Calculated properties

PdPrSb2 (201) (space group P4/nmm, tetragonal); r²SCAN; specific surface energy: 0.83 J/m²
TaMoC (space group C2/m), interstitial He; r²SCAN; E_bind (single He interstitial): -4.45 eV; lattice volume expansion due to a single helium interstitial: 5.7 Å3; difference in total cell magnetic moment (with minus without one interstitial He atom): 0.00 μB
WGe2 (space group P6222, hexagonal); r²SCAN; mass density: 12.09 g/cm3; energy above the convex hull of competing phases: 222 meV atom⁻¹; cohesive energy: 5.02 eV per atom; electronic density of states at the Fermi level N(EF): 0.21 per eV per atom; vs experiment: WGe2 (MoSi2 type, I4/mmm): density 12.1 g/cm³ (X-ray density, Ge-rich limit of homogeneity range, X-ray powder diffraction)
Ba2PbAs2O8 (10-11) (space group R-3m, rhombohedral); GGA-PBEsol; specific surface energy: 0.40 J/m²